| Compound | Space group | Case | Method | Remark | Result |
|---|---|---|---|---|---|
| CoRhTi4 | P4/mmm | - | r2SCAN | - | DOS near E_F (about ±0.2 eV) 0.629 states/eV per atom; spin polarisation near the Fermi level 9.57 %; maximum site-projected spin moment 1.221 μB |
| Sc2Ni12P7 | P-6 | neutral P-on-Sc antisite (15-fold site), 42-atom cell, from the pure elements | SevenNet-0 (machine-learned potential) | - | formation energy 4.1 eV |
| Sn2Ca5Sb | Fmmm | Zn-for-Sn substitution (Zn_Sn), 1 out of 8 | r2SCAN | - | a 11.55 Å; unit cell dimension b 11.53 Å; lattice parameter c 14.92 Å; mean dopant–neighbour distance over the 9 closest atoms 3.150 Å; change in cell volume per atom -0.704 % |
| Ga5NiCoLa | Imm2 | - | WC | doubtful: it includes the strain energy of another functional's geometry | formation energy from the elements -0.5 eV atom⁻¹ |
| Mg2IrSi2 | P4/mbm | (100) surface, 12.4 Å film | r2SCAN | - | theoretical VBM–CBM gap 0.0 eV |
| PdScSi | P31m | Y-for-Sc substitution (Y_Sc), 1 out of 9 | r2SCAN | - | DOS near E_F (about ±0.4 eV) 0.492 states/eV per atom |
| Ti4CN3 | P2/c | (110) surface, 7.6 Å film | HSEsol | - | theoretical VBM–CBM gap 0.0 eV |
| AcCN2F | P21/m | (010) surface, 12.3 Å film | r²SCAN+SOC | - | VBM depth below vacuum 4.7 eV |